| Compound | System | Method | Shortest center-to-ligand Ni-N distance [Å] | Longest Ni–N distance from the central atom to a ligand [Å] | Narrowest N–Ni–N angle [°] | Widest N–Ni–N angle [°] |
|---|---|---|---|---|---|---|
| gaseous Ni(Me-amd)2⁻ | doublet, anion of: bis(N,N'-dimethylacetamidinato)nickel | ωB97X-D3(BJ) | 1.988 | 2.390 | 61 | 180 |